When Tl5VO5 [P1, no. 1] is calculated with HSE06, the computed band gap is 1.99 eV.
We ran r2SCAN on Cs2ZnTiO4 [I-4, no. 82] and found that its computed band gap is 4.73 eV.
When Sc10TaNb9O40 [P2, no. 3] is calculated with DD-RSH-CAM with spin-orbit coupling, the computed band gap is 6.25 eV.
We ran r2SCAN+rVV10 on Tl4Ge8S3 [P-3m1, no. 164] and found that its computed band gap is 0.00 eV.
We ran HSE06 on Sr4Ag2HgCd3V6O24 [C2/c, no. 15] and found that its computed band gap is 3.68 eV.
When PbP [I4mm, no. 107] is calculated with r2SCAN, the computed band gap is 0.00 eV.
When MgTe9 [C2, no. 5] is calculated with HSE06, the computed band gap is 0.94 eV.
When Ce3Be3Al2O12 [Ia-3d, no. 230] is calculated with HSE06, the computed band gap is 3.26 eV.
When terbium dodecaboride [Fm-3m, no. 225] is calculated with r2SCAN (remark: 4f levels left out), the computed band gap is 0.00 eV. Measurements on it find a band gap of 0 eV (UB12 type, metallic, no gap).
When Bi8TiF6 [P1, no. 1] is calculated with r2SCAN, the computed band gap is 0.72 eV.
We ran r2SCAN on Cu3Ga5Al3 [I4mm, no. 107] and found that its computed band gap is 0.00 eV.
We ran evGW0 on BaCaMgTe3 [Pnma] and found that its computed band gap is 3.22 eV.